Simulation summary

According to r2SCAN+rVV10, a (110)-oriented surface of SiO$_{2}$ (silica) in C2/m has an ionization energy of 5.23 eV. Experiment gives SiO2 (amorphous) an ionisation energy of 9.4 eV.
According to r²SCAN, the (001) surface of CuAlP2S6 in P21/c has an ionization energy of 6.21 eV.
According to r2SCAN+rVV10, the (110) surface of HgCdS2 in I-42d has an ionization energy of 6.02 eV.
According to r²SCAN, a (011)-oriented surface of KMo$_{2}$SbO$_{8}$ in P$\bar{1}$ has an ionization energy of 6.13 eV.
At the r²SCAN level, a (211)-oriented surface of BiCu$_{2}$O$_{4}$ in I4$_{1}$/a shows an ionization energy of 5.44 eV.
At the r2SCAN+rVV10 level, the (110) surface of Tl2HgSiSe4 in I-42m shows an ionization energy of 4.66 eV.
At the r²SCAN level, a (010)-oriented surface of BaMg$_{2}$O$_{3}$ in Cmc2$_{1}$ shows an ionization energy of 4.28 eV.
According to r2SCAN+U, a (10$\bar{1}$1)-oriented surface of BaZn$_{2}$V$_{2}$O$_{8}$ in P$\bar{3}$ has an ionization energy of 6.84 eV.
According to r²SCAN, a (021)-oriented surface of Y$_{8}$Sc$_{7}$InO$_{24}$ in P$\bar{1}$ has an ionization energy of 6.41 eV.
At the r²SCAN level, a (100)-oriented surface of SrGa$_{2}$O$_{4}$ (strontium gallate) in P2$_{1}$/c shows an ionization energy of 5.42 eV.
According to r2SCAN+rVV10, a (110)-oriented surface of chalcopyrite cadmium germanium phosphide has an ionization energy of 5.61 eV.
At the r2SCAN+U level, a (1$\bar{1}$0)-oriented surface of Gd$_{3}$CuO$_{6}$ in P$\bar{1}$ shows an ionization energy of 5.90 eV.
At the r2SCAN+rVV10 level, a (100)-oriented surface of K$_{2}$GeTe$_{4}$ in P2$_{1}$/c shows an ionization energy of 4.73 eV.
At the r²SCAN level, a (01$\bar{1}$2)-oriented surface of MgZr(BO$_{3}$)$_{2}$ in R$\bar{3}$ shows an ionization energy of 8.04 eV.
At the r²SCAN level, the (010) surface of LuMoO4 in C2/c shows an ionization energy of 4.68 eV.
At the r²SCAN level, a (100)-oriented surface of Bi$_{2}$Os$_{2}$O$_{7}$ in Fd$\bar{3}$m shows an ionization energy of 4.51 eV.
At the r²SCAN level, a (01$\bar{1}$2)-oriented surface of delafossite copper scandium oxide in R$\bar{3}$m shows an ionization energy of 4.75 eV.
According to r2SCAN+U, a (110)-oriented surface of MgNiGe$_{2}$O$_{6}$ in C2/c has an ionization energy of 7.03 eV.
According to r²SCAN, a (001)-oriented surface of AlB$_{15}$As$_{8}$P$_{8}$ in C2 has an ionization energy of 4.70 eV.
At the r²SCAN level, a (10$\bar{2}$)-oriented surface of Y$_{2}$IrO$_{6}$ in P2$_{1}$/c shows an ionization energy of 6.49 eV.
At the r²SCAN level, the (112) surface of CrVO4-type InPO4 in Cmcm shows an ionization energy of 8.18 eV.
According to r2SCAN+rVV10, a (10$\bar{1}$)-oriented surface of RbSb$_{2}$Se$_{4}$ in P$\bar{1}$ has an ionization energy of 4.19 eV.
At the r2SCAN+rVV10 level, the (102) surface of MgBeSn2As4 in I-42m shows an ionization energy of 5.35 eV.
According to r²SCAN, a (110)-oriented surface of phoenicochroite (basic lead chromate) (NM calculation) has an ionization energy of 5.80 eV.
According to r²SCAN, a (101)-oriented surface of CuV$_{2}$O$_{6}$ (copper metavanadate) in P$\bar{1}$ has an ionization energy of 7.41 eV.
At the r2SCAN+rVV10 level, the (010) surface of CsHgScTe3 in Cmcm shows an ionization energy of 2.51 eV.
At the r2SCAN+rVV10 level, the (010) surface of Li2HgSnSe4 in Pc shows an ionization energy of 6.08 eV.
According to r²SCAN, a (010)-oriented surface of K$_{2}$SbF$_{5}$ (potassium pentafluoroantimonate(III)) in Cmcm has an ionization energy of 5.31 eV.
At the r2SCAN+rVV10 level, a (010)-oriented surface of Ba$_{2}$Sc$_{2}$O$_{5}$ in Pbam shows an ionization energy of 4.57 eV.
At the r²SCAN level, a (011)-oriented surface of Sr$_{4}$ZrN$_{4}$ in P$\bar{1}$ shows an ionization energy of 1.92 eV.
At the r²SCAN level, a (010)-oriented surface of MgCd$_{2}$Se$_{3}$ in Imm2 shows an ionization energy of 6.29 eV.
At the r²SCAN level, a (100)-oriented surface of Mg$_{3}$Al$_{2}$N$_{4}$ in C2/c shows an ionization energy of 3.59 eV.